At the r2SCAN+rVV10 level, substitutional Ru on the Pt site in freestanding 1T-PtS$_{2}$ monolayer (remark: not checked against measurements) shows a formation energy when neutral (from hcp Ru and fcc Pt) of 1.01 eV. According to transition-state theory on rev-vdW-DF2//r2SCAN+rVV10, the reaction [C5H7O2]* + Ru(EtCp)(NC4H4) → EtCp* + [C5H7O2]Ru(NC4H4) (Ru(EtCp)(NC4H4) = (ethylcyclopentadienyl)(pyrrolyl)ruthenium) at a full inhibitor layer of acetylacetone (enol) (bound by Hacac + NH2* → C5H7O2* + NH3; 3.4 per nm²) on amorphous Si3N4 with 4.3 NH2 and 4.3 NH per nm² (1.16 nm² cell, gas at 10 Pa) (remark: not checked against measurements; from a constrained structure, not a true saddle; its edge-sharing tetrahedra may be unusually reactive; one patch of a glass that a learned potential made; the final products' energy is unknown; the slab has a lower form; with estimated vibrations) has a log10 of the net rate per site in s⁻¹, ignoring competing reactions (150 °C) of -81.4, a log10 of the net rate per site in s⁻¹, ignoring competing reactions (250 °C) of -66.2 and a log10 of the net rate per site in s⁻¹, ignoring competing reactions (350 °C) of -55.8.